At the PET-OMat-S (machine-learned potential) level, TbPtAs (F-43m) shows a polycrystalline longitudinal elastic wave velocity vl of 3.797 km/s, a polycrystalline transverse sound velocity of 1.886 km/s and an elastic Debye temperature θD of 224.0 K. According to MVS, HfZrSeO5 (Pm) (remark: doubtful: the differences between the cells may be largely numerical noise or rounding) has an average electron effective mass of 0.59 m₀. According to MACE-MPA-0+D3(BJ) (machine-learned potential), Zn₄SSe₂Te (P4̄m2) has a bulk modulus B0 of 60 GPa. According to DFT-r2SCAN, Ba2CdUO6 (Fm-3m) has a volume of 16.2 Å3/atom.